transition-state theory on ωB97M-V//r²SCAN+rVV10 gives the reaction O-H* + Hf(NMe2)4 → O-Hf(NMe2)3* + HNMe2 (Hf(NMe2)4 = tetrakis(dimethylamido)hafnium) at a full inhibitor layer of butanoic acid (bound by nPrCOOH + OH* → C4H7O2* + H2O; 3.4 per nm²) on a-SiO₂ with a surface OH coverage of 4.1 per nm² (1.45 nm² supercell, gas pressure 10 Pa) (remark: not checked against measurements; an unconfirmed saddle; one patch of a glass that a learned potential made; the slab has a lower form; with estimated vibrations) a log10(net TOF / s⁻¹) at 150 °C, without competing reactions of -8.0, a log10(net TOF / s⁻¹) at 250 °C, without competing reactions of -7.4 and a log10(net TOF / s⁻¹) at 350 °C, without competing reactions of -7.1.

transition-state theory on rev-vdW-DF2//r²SCAN+rVV10 predicts that the reaction N-H* + HfCl4 → N-HfCl3* + HCl at a full inhibitor layer of CF3COOH (bound by CF3COOH + NH2* → C2O2F3* + NH3; 3.4 per nm²), less one molecule per cell, on NH₂/NH-terminated amorphous Si₃N₄ (4.3 NH₂/nm², 4.3 NH/nm²) (1.16 nm² supercell, gas pressure 10 Pa) (remark: not checked against measurements; its edge-sharing tetrahedra may be unusually reactive; one patch of a glass that a learned potential made; the slab has a lower form; with estimated vibrations) has a log10(net TOF / s⁻¹) at 150 °C, without competing reactions of -2.1, a log10(net TOF / s⁻¹) at 250 °C, without competing reactions of -2.0 and a log10(net TOF / s⁻¹) at 350 °C, without competing reactions of -1.9.

transition-state theory on optB88-vdW//r²SCAN+rVV10 predicts that the reaction Hf(NMe2)4 → C8H23HfN4* + H* (by C-H scission; Hf(NMe2)4 = tetrakis(dimethylamido)hafnium) at a full inhibitor layer of trimethylamine (bound by NMe3 → C3H8N* + ½ H2; 3.2 per nm²) on bare Ru(0001) (1.57 nm² cell, gas at 10 Pa) (remark: not checked against measurements; assumes that the H is carried off; with estimated vibrations) has a log10(net TOF / s⁻¹) at 150 °C, without competing reactions of -11.0, a log10(net TOF / s⁻¹) at 250 °C, without competing reactions of -10.1 and a log10(net TOF / s⁻¹) at 350 °C, without competing reactions of -9.6.

transition-state theory on rev-vdW-DF2//r²SCAN+rVV10 gives the reaction O-H* + MoO2Cl2 → O-MoO2Cl* + HCl at a full inhibitor layer of butylphosphonic acid (bound by BuPO3H2 + OH* → PC4H10O3* + H2O; 3.4 per nm²) on a-TiO₂ with a surface OH coverage of 4.1 per nm² (1.46 nm² supercell, gas pressure 10 Pa) (remark: not checked against measurements; a higher saddle may lie on the way; an unconfirmed saddle; one patch of a glass that a learned potential made; the separated products may be too high; with estimated vibrations) a log10(net TOF / s⁻¹) at 250 °C, without competing reactions of -24.3, a log10(net TOF / s⁻¹) at 400 °C, without competing reactions of -19.0 and a log10(net TOF / s⁻¹) at 550 °C, without competing reactions of -15.7.